Computed values

hydroxylated monoclinic ZrO2(-111) with 4.5 bridging OH nm⁻², reaction O-H* + MoO2Cl2 → O-MoOCl2(OH)*, in-plane cell area 1.33 nm² by r2SCAN+rVV10 (remark: not checked against measurements) → E(adsorbed products) − E(separated reactants) -2.60 eV
the gas-phase dissociation LaEtCl2 → LaCl2 + C2H5 by ωB97M-V//ωB97X-D3(BJ) (remark: not checked against measurements) → bond dissociation energy (BDE) at 0 K 2.81 eV
amorphous mixed oxide of indium, gallium and zinc in the atomic proportions 3:1:1, In atom (bonded to 5 O; 3.00 Å from the defect) at interstitial H (charge -1; as a hydroxyl; nearest metals In at 2.7 Å, In at 2.7 Å, In at 2.9 Å, In at 3.0 Å and Ga at 3.0 Å) by LAK on r2SCAN geometries (remark: such values missed their lab check, which had only other elements; a learned potential made the glass; metals trap two of the electrons, and in HSE06 such forms are almost never as stable as charge +1) → ¹¹⁵In quadrupolar coupling constant C_Q 162 MHz
antipolar Pbca phase of ZrO2 with 6.25% Si substitution on the cation sublattice, epitaxial constraint: polar phase (111), biaxial strain +3%, orientation of lowest energy for this phase, 1 SQS, Zr30Si2O64 by DFT (PBEsol) (remark: not checked against measurements) → excess energy over the monoclinic thin film 87.7 meV per formula unit
CH3N(CH2)CH2/Ni(111) adsorption system by r2SCAN+rVV10//rev-vdW-DF2 (remark: the same calculation in rev-vdW-DF2 missed its lab check) → ΔEf (vs. CH4(g), NH3(g), H2(g)) 2.85 eV
gas-phase dissociative ionization e⁻ + ZnEt2(PMe3) → ZnEt2⁺ + PMe3 + 2 e⁻ by B2GP-PLYP-D3(BJ)//ωB97X-D3(BJ) (remark: not checked against measurements) → thermochemical reaction threshold ΔE(0 K) 8.47 eV
the gas-phase reaction VO(OiPr)3 + NH3 → VO(NH2)(OiPr)2 + iPrOH by r2SCAN-D4//PBE0-D3(BJ) (remark: not checked against measurements) → reaction enthalpy change, ΔH_rxn (298 K) 63.5 kJ mol⁻¹
phosphorus-doped 3C-SiC (F-43m) with [P_C] = 4.5×10²⁰ cm⁻³ (0.926% of that sublattice), non-SOC calculation, ordered array of neutral impurities, host at its undoped r2SCAN lattice constants by TASK on r2SCAN geometries (remark: not checked against measurements) → ΔEC on doping, lowest sublevel of the split edge -0.120 eV, spectral weight of the lowest level of the split conduction band edge 33 %, ΔEC on doping, 2nd-lowest sublevel of the split edge -0.018 eV, fraction of conduction-band-edge spectral weight in the second lowest of the split levels 67 %
the reaction Ru(acac)3(g) + 8 O3(g) → Ru(s) + 15 CO2(g) + 21/2 H2(g), acac: acetylacetonate by rev-vdW-DF2 (remark: this method missed its lab check, putting depositions too far uphill) → reaction energy from total electronic energies -56.02 eV, ΔG at 200 °C with each gas at 1 bar -67.76 eV, ΔG at 300 °C with each gas at 1 bar -69.84 eV, ΔG at 400 °C with each gas at 1 bar -71.93 eV
SiOCN glass (H atomic fraction 11%, model stoichiometry Si40O40N18C10H14), reaction Si-C + HF → Si-F + H-C of one molecule with one Si-C bond, at one 1.84 Å bond picked for a low transition state, with the attacked Si bonded to 2 O, 1 N and 1 C, and the leaving C to 4 Si at angles of 96°, 103° and 119° to the bond by PBE0-D3(BJ) on r2SCAN+rVV10 geometries (remark: not checked against measurements; the glass is a bond-switching model) → insertion energy of the intact molecule from the gas phase to a site beside the bond in the empty glass -0.49 eV
monoclinic HfO2 in P21/c, vacancy of Hf, net spin 1 μB at charge -1 and 0 μB at charge -2, in a metastable form at charge -2 by DD-r2SCAN (remark: one charge is never the lowest (negative U); such values missed their lab check) → ΔE_rel at q = -1, initial geometry q = -2 1.82 eV, ΔE_rel at q = -2, initial geometry q = -1 2.02 eV
ionizing collision of an electron with a free MnOCl2 molecule producing MnCl2 + O⁺ + 2e by CCSD(T)//ωB97X-D3(BJ) (remark: not checked against measurements; a large triples correction; spin-contaminated) → thermochemical reaction threshold ΔE(0 K) 15.89 eV
a-Ga-Zn-O (cation ratio Ga:Zn = 5:1), Ga atom (neighbours O at 1.81, 1.84 and 1.86 Å; nearest metal Ga at 2.84 Å; 1.73 Å from the defect) with the most spin in its sphere at an O vacancy (charge +1; the missing O was bonded to 3 Ga; nearest metals Ga at 1.7 Å, Ga at 1.7 Å, Ga at 1.9 Å, Ga at 3.2 Å and Zn at 3.3 Å) by HSE06 on r2SCAN geometries (remark: not checked against measurements; a learned potential made the glass; this method's Ga and In couplings were 30 to 70% too small in two measured radicals; the isotropic part lacks core polarization; this form is never the stable one in HSE06) → isotropic ⁶⁹Ga hyperfine interaction A_iso 1736 MHz, principal hyperfine parameter Aii(⁶⁹Ga), smallest by absolute value 1670 MHz, ⁶⁹Ga HFC tensor principal value of intermediate magnitude 1671 MHz, principal ⁶⁹Ga hyperfine coupling constant of largest magnitude 1868 MHz
HfO2/nitrided-SiO2 gate stack on Si(001), Si dangling bond (backed by two Si and one O) (charge -1; at the Si/SiO2 interface at the channel's lower face; nearest its centre are Si at 0.0 Å, O at 1.7 Å and Si at 2.4 Å) in a stack by PBEsol on HSE06 geometries (remark: atoms' shifts narrowly missed their lab check; one small model of the interface) → Si 2p ΔBE due to the defect (initial state, single atom, r = 0.0 Å from the defect centre) -1.09 eV, O 1s ΔBE due to the defect (initial state, single atom, r = 1.7 Å from the defect centre) -0.76 eV, Si 2p ΔBE due to the defect (initial state, single atom, r = 2.4 Å from the defect centre) -0.53 eV, Si 2p ΔBE due to the defect (initial state, single atom, r = 2.5 Å from the defect centre) -0.51 eV, Si 2p ΔBE due to the defect (initial state, single atom, r = 3.2 Å from the defect centre) -0.45 eV, Si 2p ΔBE due to the defect (initial state, single atom, r = 3.7 Å from the defect centre) -0.35 eV
surface reaction Al(N(CH3)2)3I(ads) → Al(N(CH3)2)3(ads) + I(ads) on Al3Ta(110) with Al termination by RPBE//rev-vdW-DF2 (remark: this method puts whole depositions too far uphill) → ΔE_rxn (species adsorbed separately) -0.82 eV
dissociation step *Rh(C2H5)F3 → *RhF3 + *C2H5 on the (110) facet of RhAl terminated by both Al and Rh by RPBE//rev-vdW-DF2 (remark: this method puts whole depositions too far uphill) → ΔE_rxn (species adsorbed separately) 0.97 eV